r2SCAN predicts that Mn₂CoSn₃ [Cmmm] has an incompressibility of 63 GPa.
r2SCAN+U gives Mg₃₀ZnSnO₃₂ [P4/mmm] an incompressibility of 163 GPa.
r2SCAN+rVV10 predicts that Hg₂CdO₂(SO₄) [P1̄] has an incompressibility of 70 GPa.
r2SCAN predicts that gamma′-Cu₃Al has an incompressibility of 152 GPa.
r2SCAN predicts that CaCuIn₂ [Cmcm] has an incompressibility of 58 GPa.
r2SCAN gives Ba₄Nb₂WO₁₂ [R3̄m] an incompressibility of 114 GPa.
r2SCAN predicts that K₂W₂O₇ [P2₁/c] has an incompressibility of 60 GPa.
r2SCAN+rVV10 gives CsAsOF₄ [P2₁/c] an incompressibility of 24 GPa.
r2SCAN+rVV10 predicts that PbGeS₃ [P2₁/c] has an incompressibility of 27 GPa.
r2SCAN gives Mg₂CdS₃ [Fdd2] an incompressibility of 60 GPa.
r2SCAN predicts that Mg3Ru2O9 [P-1] has an incompressibility of 94 GPa.
r2SCAN predicts that ThTc₂Si₂ [I4/mmm] has an incompressibility of 158 GPa.
r2SCAN+U predicts that BaCr₂O₄ [Pmmn] has an incompressibility of 129 GPa.
r2SCAN+U predicts that PbNiF6 [R-3] has an incompressibility of 32 GPa.
r2SCAN predicts that Ca₂VO₃ [Immm] has an incompressibility of 123 GPa.
r2SCAN+rVV10 gives alpha-NaSbS₂ an incompressibility of 30 GPa.
r2SCAN+rVV10 gives CdIn₄P₄Se [R3m] an incompressibility of 67 GPa.
r2SCAN+rVV10 predicts that GeSe₂ [C2/c] has an incompressibility of 16 GPa.
r2SCAN+U predicts that Ba₂Cu₂O₅ [Pna2₁] has an incompressibility of 43 GPa.
r2SCAN predicts that CaMg2F6 [C2/m] has an incompressibility of 72 GPa.
r2SCAN predicts that Sc₅PS₄ [Immm] has an incompressibility of 105 GPa.
r2SCAN+U gives SrBi₃Fe₃TiO₁₂ [R3] an incompressibility of 117 GPa.
r2SCAN gives Y₄Ir₇Si₆ [Im3̄m] an incompressibility of 175 GPa.
r2SCAN+rVV10 gives Ag₃GeTe₄ [I4̄2m] an incompressibility of 49 GPa.